| Formula | Method | Remark | Result |
|---|---|---|---|
| single Ru adatom at an Cu-decorated B step of Ru(0001) (triangular microfacet, Cu in every third edge site) | transition-state theory on RPBE with PBEsol's prefactor | the same calculation in r2SCAN+rVV10 missed its lab check on barriers; functionals disagree on its spin; the added element's arrangement is assumed | rate per path of hopping on the terrace (25 °C) 1.1 s⁻¹; rate per path of hopping on the terrace (100 °C) 350 s⁻¹; rate per path of hopping on the terrace (250 °C) 260000 s⁻¹; rate per path of hopping on the terrace (400 °C) 9.9e+06 s⁻¹ |
| one adsorbed Cu atom at a step along the close-packed direction of Cu(100) with an alternating Cu–Mg edge | transition-state theory on r2SCAN+rVV10 | this method missed its lab check on barriers; the search for paths was incomplete; the adatom is metastable, as it's lower once it enters or rearranges the surface; the added element's arrangement is assumed | rate per path of hopping on the terrace (25 °C) 58 s⁻¹; rate per path of hopping on the terrace (100 °C) 8600 s⁻¹; rate per path of hopping on the terrace (250 °C) 2.5e+06 s⁻¹; rate per path of hopping on the terrace (400 °C) 6e+07 s⁻¹ |
| one adsorbed Mo atom at a step along the close-packed direction of Mo(110) with an alternating Mo–Cu edge | transition-state theory on RPBE with r2SCAN+rVV10's prefactor | the same calculation in r2SCAN+rVV10 missed its lab check on barriers; the adatom is metastable, as it's lower once it enters or rearranges the surface; the added element's arrangement is assumed | rate per path of hopping on the terrace (25 °C) 53 s⁻¹; rate per path of hopping on the terrace (100 °C) 7100 s⁻¹; rate per path of hopping on the terrace (250 °C) 1.9e+06 s⁻¹; rate per path of hopping on the terrace (400 °C) 4.1e+07 s⁻¹ |
| a single Al adatom at a B step (with a triangular microfacet), with Sb in every second site of its edge, of Al(111) | transition-state theory on r2SCAN+rVV10 | this method missed its lab check on barriers; the added element's arrangement is assumed | rate per path of hopping on the terrace (25 °C) 1.7e+11 s⁻¹ |
| a single Rh adatom at a B step (with a triangular microfacet), with Si in every second site of its edge, of Rh(111) | transition-state theory on r2SCAN+rVV10 with PBEsol's prefactor | this method missed its lab check on barriers; the slab's magnetism may be an artefact; the added element's arrangement is assumed | rate per path of hopping on the terrace (25 °C) 1.5e+09 s⁻¹; rate per path of hopping on the terrace (100 °C) 6.4e+09 s⁻¹; rate per path of hopping on the terrace (250 °C) 3.4e+10 s⁻¹; rate per path of hopping on the terrace (400 °C) 8.7e+10 s⁻¹ |
| single iridium adatom at a close-packed step of W(110) | transition-state theory on PBEsol with r2SCAN+rVV10's prefactor | the same calculation in r2SCAN+rVV10 missed its lab check on barriers | rate per path of hopping on the terrace (25 °C) 2.1e-05 s⁻¹; rate per path of hopping on the terrace (100 °C) 0.046 s⁻¹; rate per path of hopping on the terrace (250 °C) 300 s⁻¹; rate per path of hopping on the terrace (400 °C) 39000 s⁻¹ |
| lone Pd adatom at an A-type step edge on the Pd(111) surface | transition-state theory on RPBE with PBEsol's prefactor | the same calculation in r2SCAN+rVV10 missed its lab check on barriers; the slab's magnetism may be an artefact | rate per path of hopping on the terrace (25 °C) 2.9e+10 s⁻¹; rate per path of hopping on the terrace (100 °C) 6.7e+10 s⁻¹ |
| single Ir adatom at a B-type step on Ir(111) with Al in every other edge site | transition-state theory on r2SCAN+rVV10 | this method missed its lab check on barriers; the adatom is metastable, as it's lower once it enters or rearranges the surface; the added element's arrangement is assumed | rate per path of hopping on the terrace (25 °C) 1.4e+07 s⁻¹; rate per path of hopping on the terrace (100 °C) 1.5e+08 s⁻¹; rate per path of hopping on the terrace (250 °C) 2.4e+09 s⁻¹; rate per path of hopping on the terrace (400 °C) 1.1e+10 s⁻¹ |